First-principles data

P63/mmc Ti3SiC2(0001) on Cmcm HfGe2(010) | r²SCAN+rVV10 | separation work 4.55 J/m^2 | shortest nearest-neighbour distance across the interface 2.62 Å | contact potential difference (CPD) -0.54 eV
Be(0001) on Ga2O3(010) (β-gallia structure) | r²SCAN+rVV10 | interlayer distance at the interface 1.59 Å
Zn0.875Cd0.125O/Zn0.75Mg0.25O, (10−10) orientation, at the in-plane lattice constant of GaN | HSE06 + spin-orbit coupling | conduction band offset ΔE_c (positive if lower in Zn0.875Cd0.125O) 0.588 eV | computed band gap E_g of Zn0.875Cd0.125O 2.134 eV | computed band gap E_g of Zn0.75Mg0.25O 3.029 eV
ZnO(10−10) with an Ir(001) overlayer | r²SCAN+rVV10 | interlayer distance at the interface 2.05 Å
Cu2HgSiTe4(001) [I-42m] covered by VN(100) [Fm-3m] | r²SCAN+rVV10 with HSE06 band edges (remark: this method failed a lab check: a barrier's change between two metals on one substrate) | barrier height Φ_Bn 0.19 eV | barrier height Φ_Bp 0.51 eV
single-layer WSSe (S side down) on a Mo(100) electrode | r²SCAN+rVV10 with HSE06 band edges (remark: this method failed a lab check: a barrier's change between two contacts, against spectra) | barrier height Φ_Bn 0.535 eV | barrier height Φ_Bp 1.395 eV
amorphous Ti0.6Ta0.4O2.2 gate dielectric on GaN | dielectric-dependent PBE0 (remark: a learned potential made the glass) | computed gate dielectric bandgap 4.979 eV
Pd7Se2(100) [P21/c] on a Li2O(111) [Fm-3m] substrate | r²SCAN+rVV10 | shortest nearest-neighbour distance across the interface 2.23 Å | interfacial dipole 1.88 eV